Simulation summary

Crystal  Space group  Functional  Total magnetic moment per atom [μ_B/atom]
tetragonal Mg3ZnO4  P4/mmm  r²SCAN  0.00
monoclinic Sc2TaMoC4  P2/m  r²SCAN  0.00
Pd2PtH2  Pbam  PBEsol  0.00
tetragonal Na5CuO2Te  P4/mmm  PBEsol  0.00
fresnoite-type Sr2TiGe2O8  -  r²SCAN  0.00
orthorhombic cadmium bromide  Cmcm  HSE06+D3  0.00
elpasolite Na2LiAlH6  -  r2SCAN+rVV10  0.00
tetragonal Sc2RhO2  I4/mmm  PBEsol  0.00